Within ωB97M-V//ωB97X-D3(BJ), the gas-phase dissociative electron attachment e⁻ + SnF4(PMe3) → SnF4⁻ + PMe3 (remark: not checked against measurements) is found to have a thermochemical threshold energy at 0 K of -1.09 eV.
the gas-phase dissociative ionization e⁻ + GeOCl → GeCl + O⁺ + 2 e⁻ was studied in PBE0-D3(BJ)//ωB97X-D3(BJ) (remark: not checked against measurements), where its thermochemical threshold energy at 0 K equals 17.81 eV.
the gas-phase ion-pair dissociation e⁻ + TiBr2 → TiBr⁺ + Br⁻ + e⁻ was studied in ωB97M-V//ωB97X-D3(BJ) (remark: not checked against measurements), where its thermochemical threshold energy at 0 K equals 7.96 eV.
Within ωB97M-V//ωB97X-D3(BJ), the gas-phase dissociative electron attachment e⁻ + InEt(hmds) → In(hmds)⁻ + C2H5 (hmds: bis(trimethylsilyl)amido) (remark: not checked against measurements) is found to have a thermochemical threshold energy at 0 K of 0.23 eV.
Within ωB97M-V//ωB97X-D3(BJ), the gas-phase dissociative electron attachment e⁻ + WO2(OiPr)2 → WO2(OiPr)⁻ + OiPr (remark: not checked against measurements) is found to have a thermochemical threshold energy at 0 K of 2.63 eV.
the gas-phase dissociative ionization e⁻ + Mg(allyl)2 → Mg(allyl) + allyl⁺ + 2 e⁻ was studied in PBE0-D3(BJ)//ωB97X-D3(BJ) (remark: not checked against measurements), where its thermochemical threshold energy at 0 K equals 10.26 eV.
Within CCSD(T)//ωB97X-D3(BJ), the gas-phase electron-impact dissociative ionization HfCl(OH)2 + e⁻ → OH⁺ + HfCl(OH) + 2e⁻ (remark: not checked against measurements; the spin-orbit correction may lower a closed shell slightly too much) is found to have a thermochemical threshold energy at 0 K of 18.38 eV.
the gas-phase dissociative ionization e⁻ + Ge(NHMe)(NEtMe) → Ge(NEtMe) + NHMe⁺ (rearranged) + 2 e⁻ was studied in r2SCAN-D4//ωB97X-D3(BJ) (remark: not checked against measurements), where its thermochemical threshold energy at 0 K equals 9.28 eV.
the gas-phase dissociative electron attachment e⁻ + AlH(OH) → AlH + OH⁻ was studied in CCSD(T)//ωB97X-D3(BJ) (remark: not checked against measurements), where its thermochemical threshold energy at 0 K equals 2.24 eV.
the gas-phase ion-pair dissociation e⁻ + CCl2Br → CClBr⁺ + Cl⁻ + e⁻ was studied in r2SCAN-D4//ωB97X-D3(BJ) (remark: not checked against measurements), where its thermochemical threshold energy at 0 K equals 8.25 eV.
the gas-phase electron-impact dissociative ionization RuH2(PF3)3 + e⁻ → PF3⁺ + RuH2(PF3)2 + 2e⁻ was studied in ωB97M-V//ωB97X-D3(BJ) (remark: not checked against measurements), where its thermochemical threshold energy at 0 K equals 13.13 eV.
the gas-phase ion-pair formation e⁻ + phenol → Ph⁺ + OH⁻ + e⁻ was studied in PBE0-D3(BJ)//ωB97X-D3(BJ) (remark: not checked against measurements), where its thermochemical threshold energy at 0 K equals 11.35 eV.
dissociative electron ionisation of an isolated Si(NCO)2 molecule into Si(NCO)⁺, neutral NCO and 2 outgoing electrons was studied in ωB97M-V//ωB97X-D3(BJ) (remark: not checked against measurements), where its thermochemical threshold energy at 0 K equals 11.50 eV.
Within PBE0-D3(BJ)//ωB97X-D3(BJ), the gas-phase DEA pathway from ScH2(NH2) to the fragment anion NH2⁻ and its neutral counterpart ScH2 (remark: not checked against measurements) is found to have a thermochemical threshold energy at 0 K of 3.72 eV.
Within ωB97M-V//ωB97X-D3(BJ), the gas-phase ion-pair formation e⁻ + Pt(PMe3) → Pt⁻ + PMe3⁺ + e⁻ (remark: not checked against measurements; includes a large, rough spin-orbit shift) is found to have a thermochemical threshold energy at 0 K of 8.93 eV.
Within B2GP-PLYP-D3(BJ)//ωB97X-D3(BJ), the gas-phase dissociative ionization e⁻ + TiCpF2 → TiCpF + F⁺ + 2 e⁻ (remark: not checked against measurements) is found to have a thermochemical threshold energy at 0 K of 23.50 eV.